With PBEsol, we obtain for ordered PtGe0.5Si0.5 (Pmc21) ((001) biaxial strain, ε = +1%) a D(E) averaged from about 0.2 eV below to about 0.2 eV above EF of 0.264 states/eV per atom. With SCAN, we obtain for simple cubic Sn a theoretical energy band gap of 0.00 eV. Experiment gives Sn (α (gray tin), Fd-3m) a band gap of 0.0 eV (zero-gap).